LuY3O6 (space group C2) by r²SCAN -> upper limit of the energy barrier to polarisation reversal 176 meV per atom, polar double-well depth (upper bound) 160 meV per atom, excess energy of the non-polar reference phase over the polar crystal 160 meV per atom
TaBiCa2O6 (space group Cmc2_1, orthorhombic) by r²SCAN -> upper limit of the energy barrier to polarisation reversal 293 meV per atom, polar double-well depth (upper bound) 190 meV per atom, upper bound on the ideal switching field 139 MV/cm, excess energy of the non-polar reference phase over the polar crystal 293 meV per atom
GeNF (space group Cmc2_1, orthorhombic) by r²SCAN+rVV10 -> upper limit of the energy barrier to polarisation reversal 415 meV per atom, upper bound on the ideal switching field 77.5 MV/cm, excess energy of the non-polar reference phase over the polar crystal 415 meV per atom
Tb3GaO6 (space group Cmc21) by r²SCAN (remark: 4f levels left out) -> upper limit of the energy barrier to polarisation reversal 226 meV per atom, polar double-well depth (upper bound) 226 meV per atom, upper bound on the ideal switching field 191 MV/cm, excess energy of the non-polar reference phase over the polar crystal 226 meV per atom